Calculated properties

Task: estimate the HSEsol result for a 2D form of magnesia (MgO).
Answer: ionization energy 6.06 eV

Q: What does PBE give for a 2D form of HfSSe (εxx = +3.2%, other strain components zero, x ∥ shortest lattice vector)?
A: The ionization energy is 5.96 eV.